{"compound": "ordered Ta₀.₅Nb₀.₅W₀.₅Mo₀.₅", "space_group": "No. 35", "method": "r²SCAN", "lattice constant a [Å]": 3.223, "lattice constant b [Å]": 4.599, "lattice constant c [Å]": 9.027}
{"compound": "Sc₄AsTe₃", "space_group": "No. 65", "system": "Ni_As defect, 1/4 substitution", "method": "optPBE-vdW", "substitution energy [eV]": 2.01}